DFT results

Task: estimate the DD-RSH-CAM result for P_Dy in cubic Dy2O3 (crystallographic site 24d, x/a = 0.28, y/b = 0, z/c = 0.25) (remark: further charges may be stable; 4f levels left out).
Answer: transition level above valence band (+2/0) 4.94 eV and transition level below conduction band (+2/0) 1.97 eV